DFT results

Compound	Symmetry	Functional	Volume [A^3/atom]
FeSi	P2_1/c, no. 14	r2SCAN meta-GGA	10.8